Simulation summary

the study of adsorption in HSE06+D4 (starting from r2SCAN+rVV10's structures) run on (20-1) Sb2AsS2 surface (#12), slab: large finished: adsorption energy E_ads of N2 calculated using HSE06 with the D4 dispersion correction = -0.15 eV